the gas-phase dissociative ionization e⁻ + Sc(OEt)3 → Sc(OEt)2⁺ + OEt + 2 e⁻ was studied in ωB97M-V//ωB97X-D3(BJ) (remark: not checked against measurements; a structure keeps a stray imaginary mode), where its E_th (thermochemical, 0 K) equals 10.40 eV.
Within DD-PBE0 on HSE06 geometries, a La_Zr-V_O pair in monoclinic ZrO2 (space group P2_1/c, No. 14) (charge -2, spin 1/2, on the O site with 3 Zr at a mean 2.09 Å, about C1 symmetry, nucleus: Zr with 6 O at 2.16 to 2.46 Å, with the most spin) is found to have a Voronoi spin population of the atom of 0.435 electrons.
An ordered monolayer of the amine C4H11N (R-NH2 → RNH2*, R = butyl) on pristine (10-10) surface of wurtzite ZnO (4.47 molecules per nm², 3 per cell) was studied in r2SCAN+rVV10 on rev-vdW-DF2 geometries (remark: not checked against measurements), where its energy change per molecule on reaction of the gas with the uncoated surface (negative if energy is released) equals -1.66 eV.
Within r2SCAN molecular dynamics, the recoil ejection of Mo from the surface of clean Mo(110) + 4.8 S/nm² (kick along the outward normal to the Mo atom, which has 10 Mo-Mo and 1 Mo-S bonds to the surface and lies 1.83 Å below the highest atom, 0.84 nm² cell at 0 K) (remark: this method missed its lab check on differences between elements' cohesive energies; it probably has to squeeze past another atom; from the kinematics of one elastic head-on hit from behind, so not a sputtering threshold) is found to have a He ion energy at which the maximum energy transfer equals the threshold recoil energy of 49.2 eV, a Ne ion energy at which the maximum energy transfer equals the threshold recoil energy of 13.2 eV, an Ar ion energy at which the maximum energy transfer equals the threshold recoil energy of 9.11 eV, a Kr ion energy at which the maximum energy transfer equals the threshold recoil energy of 7.60 eV, a Xe ion energy at which the maximum energy transfer equals the threshold recoil energy of 7.75 eV and an electron energy at which the maximum energy transfer T_max equals the threshold recoil energy of 263 keV.
the reaction SiH3Cl* → SiH3* + Cl* on Si-terminated PtSi(011) (axes b < a < c) precovered with 6.3 Cl per nm² (1.58 nm² cell) was studied in harmonic transition-state theory on optB88-vdW//rev-vdW-DF2 (remark: the same calculation in rev-vdW-DF2 missed its lab check on clean surfaces' barriers; the layer rearranges into a higher form than its reference, and a lower one may exist; the surface itself rearranges), where its log10 of the backward rate constant in site⁻¹ s⁻¹ at 300 °C and unit coverages equals 0.5.
Within PBE0-D3(BJ)//ωB97X-D3(BJ), the gas-phase dissociative ionization e⁻ + BH2(NMe2) → BH2 + NMe2⁺ (rearranged) + 2 e⁻ (remark: not checked against measurements) is found to have an E_th (thermochemical, 0 K) of 11.40 eV.
ZnO with dual cation substitution by Na (4.17%) and Al (4.17%) in the layered-hexagonal (h-BN-type) phase, layers held planar (stress-free, one quasi-random Zn44Na2Al2O48 cell) was studied in PBEsol (remark: not checked against measurements), where its E − E_wz equals 108.1 meV per formula unit.
Within PBEsol, the band of the Ge-H stretch of GeH bonded to three Si (2 modes per cell) at the reacting site before the step H* + H* → H2(g) (at two top atoms that face each other across a trough (Ge-H and Ge-H)) on H-terminated Si(110) (1.3 nm² cell) is found to have a ⟨d⟩ of the stretching bonds of 1.548 Å.